Computed values

At the optB86b-vdW on r2SCAN geometries level, indium in an interstitial position (In_{i}) in ZrC (Fm-3m) (remark: not checked against measurements; it pushes an atom of C off its site) shows an E_sol(In) vs. bulk In of 8.34 eV.

At the DD-PBE0 on r2SCAN geometries level, tungsten interstitial in amorphous Si3N4 (charge +2, Fermi level at mid-gap, mean over cells' lowest sites) (remark: not checked against measurements; a learned potential made the glass; the guest binds to a flaw of the glass in some cells; the glass settled further in some cells) shows a solution energy relative to an isolated W atom of -4.05 eV.

At the RPBE on r2SCAN geometries level, tin on the aluminum site (Sn_{Al}) in Ru2Al3 (I4/mmm) (the lowest of the inequivalent sites) (remark: not checked against measurements) shows a Sn impurity formation energy, referenced to bulk Sn and bulk Al of 1.19 eV.

At the RPBE on r2SCAN geometries level, gallium in an interstitial position (Ga_{i}) in NbB2 (P6/mmm) (remark: not checked against measurements; it pushes an atom of B off its site) shows an E_sol(Ga) vs. bulk Ga of 8.17 eV.